Calculated properties

According to r2SCAN+rVV10, OH on clean Co(0001) (coverage 1.19 per nm², intact) has a shortest bond from adsorbate O to surface Co of 1.98 Å and a largest change in O-H bond length on adsorption of -0.012 Å. According to rev-vdW-DF2, Co(CO)₃(NO) adsorbed on the Cl-precovered (6.8 nm⁻²), Co/Si-terminated CoSi(100) surface (1.17 nm² cell) (remark: the surface itself rearranges; a bond is so stretched that an adsorbate may be little more than its pieces; the layer rearranges into a higher form than its reference, and a lower one may exist) has a shortest bond from adsorbate O to surface Co of 1.99 Å, a longest C-O bond length within the adsorbate of 1.16 Å, a Co-C bond length within the adsorbate of 1.76 Å, a Co-N bond length within the adsorbate of 1.93 Å and a N-O bond length within the adsorbate of 1.56 Å. According to r2SCAN+rVV10, H₂O₂ on unpassivated CoSi₂(111), Si-Co-Si trilayer-terminated (coverage 0.91 per nm², intact) (remark: at best metastable, as a reacted form is lower in r2SCAN+rVV10) has a shortest bond from adsorbate O to surface Co of 2.10 Å, a largest change in O-O bond length on adsorption of 0.026 Å and a largest change in O-H bond length on adsorption of 0.014 Å.